Calculated properties

DFT-r2SCAN gives Ca migration by the vacancy mechanism in HfC [Fm-3m] (on Hf's site, paired with a vacancy of Hf) a Bader charge of Ca (at the transition state) of 1.30 e, a magnetic moment of Ca (at the transition state) of 0.08 μB, a relaxation volume (at the transition state) of 11.4 Å³ and a shortest Ca-C distance (at the transition state) of 2.40 Å.
DFT-r2SCAN gives a Ca–P defect pair (Ca_Ga–P_N) in GaN (charge +1, atom: Ca with 3 N at 2.22 to 2.25 Å and 1 P at 2.64 Å, part of the defect) a Bader charge of Ca (ground state) of 1.42 e.
DFT-r2SCAN gives a Ca–Cl defect pair (Ca_Ga–Cl_O) in monoclinic Ga2O3 (charge 0, on the Ga site with 6 O at 1.94 to 2.07 Å and the O site with 3 Ga at 1.84 to 1.94 Å, atom: Ca with 5 O at 2.12 to 2.30 Å and 1 Cl at 2.55 Å, part of the defect) a Bader charge of Ca (ground state) of 1.54 e.
DFT-r2SCAN predicts that C on Al's site next to Ca on Al's site in alpha-Al2O3 [R-3c] (charge -2, atom: Ca with 6 O at 2.07 to 2.36 Å and 1 C at 2.79 Å, part of the defect) has a Bader charge of Ca (ground state) of 1.51 e.
DFT-r2SCAN gives an Ca atom dissolved interstitially in amorphous La2Si2O7 (q = 0, ensemble mean over amorphous models, lowest-energy site in each) (remark: a learned potential made the glass) a Bader charge of Ca of 1.63 e and a net spin moment of 0.0 μB.